Computed values

an O vacancy near the interface of amorphous HfO2 on amorphous Al2O3, 5.1 Å into the amorphous Al2O3 from interface 2, at a site bonded to 3 Al by HISS (remark: one site in one model; not converged with the cell's size; a lower structure may be missing; the same calculation in HSE06 missed its lab check) → transition level above valence band of amorphous HfO2 (+2/0) 4.12 eV